DFT results

LaPd8Pt4 in I4/mmm
functional: r²SCAN
platinum 5d occupation number per atom: 8.9
centroid of the occupied Pt 5d PDOS (EF = 0): -3.33 eV

IrSi2 in Cmce
functional: r²SCAN
iridium 5d occupation number per atom: 8.1
centroid of the occupied Ir 5d PDOS (EF = 0): -4.08 eV
silicon 3p occupation number per atom: 2.7
centroid of the occupied Si 3p PDOS (EF = 0): -4.66 eV